DFT results

Task: estimate the hybrid DFT (HSE06) result for the Mg-Mg pair (Mg_Al–Mg_Al) in AlN (charge -1, spin 1/2, about Cs symmetry, nucleus: N with 4 Al at 1.88 to 1.90 Å, 2.94 Å from the atom with the most spin, mean of 2 alike).
Answer: ¹⁴N A-tensor eigenvalue of smallest magnitude -0.25 MHz, intermediate-magnitude principal value of the ¹⁴N hyperfine tensor -0.28 MHz, principal ¹⁴N hyperfine coupling constant of largest magnitude 4.49 MHz and core spin-polarisation contribution to the ¹⁴N Fermi contact term -1.43 MHz